GW (G₀W₀@HSE06) predicts that trigonal Rb3SbS2F4 [P3m1, No. 156] (start: HSE06) has a theoretical electronic band gap of 4.7 eV.

r²SCAN gives tetragonal Tl2Ba2Ca2Cu3O10 [I4/mmm, No. 139] a net magnetization of 0.0 Bohr magnetons per atom.

r²SCAN predicts that cubic PbS [Pm-3m, No. 221] has a mass density of 8.26 g/cm³, a decomposition energy (negative if stable) of 265 meV/atom, a cohesive energy (E_coh) of 3.29 eV/atom and a N(E_F) of 0.18 per eV per atom. Experimentally, PbS (Fm-3m) has a cohesive energy of 574.2 kJ/mol (standard enthalpy of atomisation at 298 K). Experimentally, PbS (galena, Fm-3m) has a density of 7.6 g/cm³.

PBE gives orthorhombic K2AgVSe4 [Fddd, No. 70] a net magnetization of 0.0 Bohr magnetons per atom.

r²SCAN predicts that orthorhombic USi [Pnma, No. 62] has an E_f of -0.4 eV/atom. As measured, USi (Pnma) has a formation enthalpy of -80.3 kJ/mol (orthorhombic).

r²SCAN predicts that orthorhombic LiN [Immm, No. 71] has an atomic volume of 9 Å3/atom.

r²SCAN predicts that tetragonal Ni5Zn3Al2 [P4/mmm, No. 123] has a shear modulus of elasticity of 56 GPa and a Young modulus of 151 GPa.

r2SCAN+rVV10 gives tetragonal SrMnP [P4/nmm, No. 129] an E_f of -0.9 eV/atom.

r2SCAN+U gives trigonal Al2VO4(PO4) [P3_221, No. 154] an E_f of -2.9 eV/atom.

r2SCAN+U fit to orders predicts that tetragonal ZnMnF4 [I4_1md, No. 109] (transition: Néel) has a Néel temperature in the mean-field approximation from a fit to the energies of magnetic configurations of 32 K, a Curie-Weiss temperature from energy mapping of -38 K, a magnon bandwidth from energy mapping of 3 meV and a spin-wave speed c from a spin model fitted to the energies of magnetic orderings of 1.2 km s⁻¹. Measurements on Mn0.5Zn0.5F2 (alloy, rutile, P42/mnm) find a Curie-Weiss temperature of -49.5 K (Curie-Weiss fit 76-295 K, magnetic susceptibility).

r2SCAN+rVV10 gives hexagonal HoO(OH) [P6_3mc, No. 186] a mass density of 7.91 g/cm³ and a decomposition energy (negative if stable) of 178 meV/atom.

r2SCAN+U predicts that orthorhombic RbBaCrO4 [Ama2, No. 40] has a mass density of 4.25 g/cm³ and a decomposition energy (negative if stable) of 88 meV/atom.